We ran PBEsol on HSE06 geometries on a pair made of Al on the Si site and an O-site vacancy in alpha-quartz silicon dioxide in No. 154 (charge 0, spin 1/2, about C1 symmetry, nucleus: O with 1 Si at 1.60 Å and 1 Al at 1.69 Å, 3.93 Å from the atom with the most spin) (remark: this charge is never the stable one) and found that its isotropic hyperfine parameter a for ¹⁷O is -14.9 MHz, its ¹⁷O dipolar hyperfine coupling T (A∥ = a_iso + 2T) is -2.38 MHz, its e²qQ/h for ¹⁷O is -3.78 MHz and its site spin magnetisation (Voronoi-cell integration) is 0.019 electrons.